Calculations on those unreacted O-H bonds that were held in place (5 per cell) around the step O-MoO2Cl* + H2O → O-MoO2(OH)* + HCl (earlier: MoO2Cl2 binds at O-H and loses Cl as HCl) on hydroxylated monoclinic HfO2(-111), with 2.3 terminal OH and 2.3 bridging OH per nm² (1.3 nm² cell) with finite-field PBEsol (remark: not checked against measurements; each bond is taken as a local mode) yield a sum of the infrared intensities of their stretching vibrations before the step, for light polarized along the surface normal of 97 km/mol.

With finite-field PBEsol, we obtain for those unreacted O-H bonds that were held in place (3 per cell) around the step O-Ru(C5H5)(CO)2* + H2O → O-Ru(OH)(CO)2* + CpH (earlier: RuCpEt(CO)2 binds at O-H and loses Et as C2H6) on α-cristobalite SiO2(101) with 4.9 single silanols per nm² (1.6 nm² cell) (remark: not checked against measurements; the product may have lower forms; each bond is taken as a local mode) a total infrared stretching intensity after the reaction step, polarised perpendicular to the surface of 22 km/mol.

With finite-field PBEsol, we obtain for those unreacted Si-H bonds that were held in place (7 per cell) around the step SiH2Cl2(g) → SiH2Cl* + Cl* (at two bonded surface atoms (bare Ge and bare Ge)) on Si(110) slab with H atoms on the remaining surface sites (1.3 nm² cell) (remark: not checked against measurements; each bond is taken as a local mode) a sum of the infrared intensities of their stretching vibrations before the step, for light polarized along the surface normal of 48 km/mol.